Calculated properties

crystal & system & functional & remark & result \\
\hline
SiMe3(OMe) adsorbed on bare α-Al2O3(0001) & undissociated, 0.73 molecules/nm² & RPBE-D3//r2SCAN+rVV10 & not checked against measurements; at best metastable, as a reacted form is lower in r2SCAN+rVV10 & energy of adsorption, negative when adsorption is favorable -1.84 eV \\
an O vacancy near the interface of Al2O3 on GaN(0001) & 1.1 Å into the amorphous Al2O3 from interface 2, the N face, (000-1), of GaN against Al2O3, at a site bonded to 3 Al, Fermi level at the VBM of GaN, against O2 molecules & HSE06 & one site in one model; not checked against measurements & defect formation energy E_f for q = +1 4.43 eV \\